DFT-PBEsol gives Hf2TaZr3GaBi2 (Amm2) a N(E) within ~0.4 eV of E_F of 0.623 states/eV per atom.
DFT (LDA) predicts that an Ag dopant on a Cu site (AgCu) (next to 10 Cu and 2 Ti) in Cu8Ti (I4/mmm, #139) (1-in-24 replacement) has a N(E) within ~0.4 eV of E_F of 0.650 states/eV per atom.
DFT-r2SCAN predicts that Cd3PbSeS3 (Cm, #8) has a D_calc of 5.528 g/cm3, a mean distance to the closest neighbouring atom of 2.584 Å, a lattice parameter a of 15.12 Å, a b lattice parameter of 4.304 Å, a lattice constant c of 7.007 Å and a conventional unit-cell parameter β of 108.5 °.
DFT-PBEsol predicts that Ir substituting for V in GdVO4 (I41/amd) (1 in 6) has a total spin magnetic moment of the cell of 42 μB and a maximum spin magnetic moment on a single atom of 6.879 μB.
DFT (LDA) predicts that Ge8Sn4SeSTe10 (Cm, #8) (remark: doubtful: the cells may differ in a second way, such as a distortion that only some of them made, so their differences needn't come from the stated change) has a CBM effective mass of 0.21 m0.
N12 gives a neutral Au vacancy (VAu) (10-fold site) in Au4Ti3 (I4/mmm, #139) (supercell of 35 atoms) a N(E) within ~0.4 eV of E_F of 0.774 states/eV per atom, a spin polarisation near the Fermi level of 4.02 %, a total spin magnetic moment of the cell of 1.249 μB and a maximum spin magnetic moment on a single atom of 0.211 μB.
DFT-HSE06 gives Al2Ga3In3N8 (C222, #21) a lattice parameter a of 9.271 Å, a b lattice parameter of 9.326 Å and a lattice constant c of 4.633 Å.
DFT-r2SCAN gives an Al dopant on a Cd site (AlCd) in a sheet of CdI2 (cadmium(II) iodide) (1-in-12 replacement) a work function Φ of 4.22 eV.